- Zr8Sn3SiGe4 (#8): PET-OMat-S (machine-learned potential) K_0 110 GPa
- Sc3Te4 (#65), chlorine-for-tellurium substitution (Cl(Te)) (5-fold site), 1 out of 16: PET-MAD-S 1.6 (machine-learned potential) substitution energy -0.16 eV